DFT results

| compound | symmetry | system | method | result |
|---|---|---|---|---|
| β-silicon nitride | - | (C_N + Oᵢ) complex, charge 0, spin 1/2, on the N site with 3 Si at a mean 1.74 Å, about Cs symmetry, nucleus: N with 3 Si at 1.72 to 1.74 Å, 4.01 Å from the atom with the most spin, mean of 2 alike | PBEsol on HSE06 geometries | isotropic hyperfine parameter A_iso of ¹⁴N 1.14 MHz; ¹⁴N anisotropic hyperfine constant b (A∥ = a + 2b) 1.76 MHz; e²Qq/h (¹⁴N) -1.91 MHz; local spin population from Voronoi analysis 0.032 electrons |
| wurtzite gallium nitride | - | Cr_Ga center, charge 0, spin 3/2, about C1 symmetry, nucleus: N with 3 Ga at 1.95 Å and 1 Cr at 1.96 Å, 1.96 Å from the atom with the most spin | HSE06 | isotropic hyperfine parameter A_iso of ¹⁴N -4.01 MHz; ¹⁴N anisotropic hyperfine constant b (A∥ = a + 2b) -0.76 MHz; e²Qq/h (¹⁴N) -0.32 MHz; EFG asymmetry parameter η 0.55; local spin population from Voronoi analysis -0.002 electrons; s-orbital spin population in the atom's PAW sphere -0.005 electrons |
| wurtzite aluminum nitride | P6₃mc, hexagonal | As_N center, charge +2, spin 1, about Cs symmetry, nucleus: N with 4 Al at 1.84 to 1.90 Å, 3.28 Å from the atom with the most spin, mean of 2 alike | DD-PBE0 on HSE06 geometries | isotropic hyperfine parameter A_iso of ¹⁴N 2.25 MHz; ¹⁴N anisotropic hyperfine constant b (A∥ = a + 2b) 1.49 MHz; e²Qq/h (¹⁴N) -0.23 MHz; local spin population from Voronoi analysis 0.052 electrons |